Ac2Th2O6Te [P4/nmm]; DFT (r2SCAN); density-of-states mass of the electrons 1.07 mₑ; electron mass in the lightest direction 0.62 mₑ; electrons' distance to the next band at their edge 0.05 eV; density-of-states mass of the holes 5.02 mₑ; hole mass in the lightest direction 0.44 mₑ; holes' distance to the next band at their edge 0.08 eV
MnPtO3 [R3c]; r2SCAN+rVV10; density-of-states mass of the electrons 3.34 mₑ; electron mass in the lightest direction 1.01 mₑ; electron mass in the heaviest direction 2.86 mₑ; electrons' distance to the next band at their edge 0.67 eV; density-of-states mass of the holes 15.81 mₑ; hole mass in the lightest direction 5.27 mₑ
Ga4Mg3Se4S5 [P-3m1]; r2SCAN+rVV10; density-of-states mass of the electrons 0.20 mₑ; electron mass in the lightest direction 0.15 mₑ; electron mass in the heaviest direction 0.48 mₑ; electrons' distance to the next band at their edge 0.25 eV; density-of-states mass of the holes 5.05 mₑ; hole mass in the lightest direction 1.61 mₑ
Ga3BO6 [Pnma]; DFT (r2SCAN); density-of-states mass of the electrons 0.34 mₑ; electron mass in the lightest direction 0.33 mₑ; electron mass in the heaviest direction 0.36 mₑ; electrons' distance to the next band at their edge 2.37 eV; density-of-states mass of the holes 9.87 mₑ; hole mass in the lightest direction 1.85 mₑ
ZrCuLiI6 [P3]; r2SCAN+D4; density-of-states mass of the electrons 7.54 mₑ; electrons' least distance to the next band, among the states near their edge 0.06 eV; electron mass in the lightest direction 1.61 mₑ; electron mass in the heaviest direction 14.39 mₑ; electrons' distance to the next band at their edge 0.28 eV; density-of-states mass of the holes 3.60 mₑ
calcium diiodide [P-3m1]; DFT (r2SCAN); density-of-states mass of the electrons 2.32 mₑ; electron mass in the lightest direction 0.56 mₑ; electron mass in the heaviest direction 3.06 mₑ; electrons' distance to the next band at their edge 1.89 eV; density-of-states mass of the holes 1.13 mₑ; hole mass in the lightest direction 0.43 mₑ
NaGeAs [P63mc]; r2SCAN+rVV10; density-of-states mass of the electrons 0.95 mₑ; electron mass in the lightest direction 0.21 mₑ; electron mass in the heaviest direction 0.50 mₑ; electrons' distance to the next band at their edge 1.13 eV; density-of-states mass of the holes 2.11 mₑ; hole mass in the lightest direction 0.14 mₑ
CoSCl [Pmmn]; r2SCAN+rVV10; density-of-states mass of the electrons 1.42 mₑ; electron mass in the lightest direction 0.20 mₑ; electron mass in the heaviest direction 4.40 mₑ; electrons' distance to the next band at their edge 0.46 eV; density-of-states mass of the holes 2.07 mₑ; hole mass in the lightest direction 0.10 mₑ
alpha-Hg3S2Cl2 [I213]; r2SCAN+rVV10; density-of-states mass of the electrons 0.36 mₑ; electron mass in the lightest direction 0.37 mₑ; electron mass in the heaviest direction 0.37 mₑ; electrons' distance to the next band at their edge 0.85 eV; density-of-states mass of the holes 9.06 mₑ; hole mass in the lightest direction 2.38 mₑ
TlCs2SbI6 [R-3]; r2SCAN+rVV10; density-of-states mass of the electrons 0.80 mₑ; electron mass in the lightest direction 0.35 mₑ; electron mass in the heaviest direction 0.42 mₑ; electrons' distance to the next band at their edge 0.00 eV; density-of-states mass of the holes 0.18 mₑ; hole mass in the lightest direction 0.17 mₑ
BiMnTe2I [R3m]; r2SCAN+rVV10; density-of-states mass of the electrons 1.54 mₑ; electron mass in the lightest direction 0.30 mₑ; electron mass in the heaviest direction 20.2 mₑ; electrons' distance to the next band at their edge 0.19 eV; density-of-states mass of the holes 4.81 mₑ; hole mass in the lightest direction 0.94 mₑ
coesite (silicon(IV) oxide); DFT (r2SCAN); density-of-states mass of the electrons 0.48 mₑ; electron mass in the lightest direction 0.48 mₑ; electron mass in the heaviest direction 0.49 mₑ; electrons' distance to the next band at their edge 2.63 eV; density-of-states mass of the holes 4.30 mₑ; hole mass in the lightest direction 2.34 mₑ [experiment: SiO2 (amorphous): electron mass 0.5 m_e (film, tunnelling effective mass, thermally grown thin oxide, Fowler-Nordheim tunnelling)]
Hg4Mg6Sr5P10 [C2/m]; DFT (r2SCAN); density-of-states mass of the electrons 1.02 mₑ; electron mass in the lightest direction 0.33 mₑ; electron mass in the heaviest direction 1.06 mₑ; electrons' distance to the next band at their edge 0.47 eV; density-of-states mass of the holes 0.84 mₑ; hole mass in the lightest direction 0.38 mₑ